DFT results

| compound | symmetry | method | remark | E_mix (ref. La2Ti2SiO9 and La2Ti2GeO9, both C2/m) [meV per atom] |
|---|---|---|---|---|
| La4Ti4SiGeO18 | Cm | MACE-MPA-0 (machine-learned potential) | doubtful: the cell and its end members may not have kept one structure | -0.479 |